First-principles data

With r2SCAN meta-GGA, we obtain for triclinic Ti3Ta4W2 [#2] an enthalpy of formation of 0.00 eV per atom.

With r²SCAN+rVV10, we obtain for Ba2ZnBi2 [Ibam] an enthalpy of formation of -0.94 eV per atom.

With r2SCAN meta-GGA, we obtain for tetragonal Sr2Pt4AgSi3 [#115] an enthalpy of formation of -0.83 eV per atom.

With r2SCAN meta-GGA, we obtain for PuCuAsO [P4/nmm] an enthalpy of formation of -1.80 eV per atom.

With r2SCAN meta-GGA, we obtain for tetragonal USiSe [#139] an enthalpy of formation of -1.00 eV per atom.

With r²SCAN+rVV10, we obtain for Ca2InBi5 [I4/mmm] an enthalpy of formation of -0.43 eV per atom.

With r2SCAN meta-GGA, we obtain for monoclinic Y4SiAsS2 [#10] an enthalpy of formation of -1.85 eV per atom.

Calculations on rhombohedral Li4Pt3O8 [#166] with r2SCAN meta-GGA yield an enthalpy of formation of -1.29 eV per atom.

Calculations on tetragonal Mg4In4Ga [#139] with r2SCAN meta-GGA yield an enthalpy of formation of -0.07 eV per atom.

With r²SCAN+rVV10, we obtain for monoclinic Ag3In2GaSe6 [#5] an enthalpy of formation of -0.50 eV per atom.

With r2SCAN meta-GGA, we obtain for rhombohedral Mg3OsO6 [#148] an enthalpy of formation of -2.21 eV per atom.

Calculations on orthorhombic Co3Ni [#59] with r2SCAN meta-GGA yield an enthalpy of formation of -0.01 eV per atom.